At the r2SCAN level, Li₂Ti₃VN₆ (space group Pm) shows a net magnetization of 0.0 Bohr magnetons per atom.
At the r2SCAN level, Zr₇Ir₂B₁₀ (space group Cmmm) shows a net magnetization of 0.0 Bohr magnetons per atom.
At the a learned potential, at 300 K with vibrations, on a structure that the potential relaxed and DFT didn't level, Ag₂SnTe₃ (space group Immm) shows a mean atomic volume at room temperature from a machine-learned force field with lattice vibrations of 26.24 Å^3/atom.
At the r2SCAN level, the (022̄1) surface plane of Sr₇Sc₆ZrO₁₈ (space group R3̄) (remark: may be polar) shows a surface energy per unit area of 1.2 J m⁻².
At the r2SCAN+rVV10 level, MgNi2Bi (space group P3) (no spin) shows a D_calc of 8.48 g/cm3, a cohesion energy of 3.64 eV/atom and a D(E_F) of 1.068 per eV per atom.
According to r2SCAN, FeIr₂B (space group P6₃/mmc) has a V/N of 12 Å^3/atom.
At the HSE06 level, AgCuAl2Se4 (space group I-42m) shows a V/N of 23 Å^3/atom.
According to r2SCAN, Na₂Cu₃O₄ (space group Pnma) has a modulus of rigidity of 25 GPa and a modulus of elasticity of 63 GPa.
At the r2SCAN level, Ca₂La₃Ge₅ (space group Cmcm) shows a V/N of 26 Å^3/atom.
At the r2SCAN+rVV10 level, PmTaBr₈ (space group P1̄) shows a V/N of 33 Å^3/atom.
According to HSE06, Ba₃YInSb₄ (space group Pnnm) has a V/N of 38 Å^3/atom.
At the r2SCAN+U level, CuHfO₃ (space group P6₃mc) shows a V/N of 12 Å^3/atom.